Calculated properties

r2SCAN meta-GGA predicts that NbPdPt [Pmmm] has an unscreened plasma frequency of 6.00 eV, a r.m.s. Fermi speed of 6.10 ×10⁵ m/s, a product of resistivity and mean free path of 8.64 ×10⁻¹⁶ Ω m², a plasma frequency along the direction where it is lowest of 3.82 eV, a largest intraband plasma frequency of 7.57 eV and a figure of merit ρλ along the optimal transport axis of 5.54 ×10⁻¹⁶ Ω m².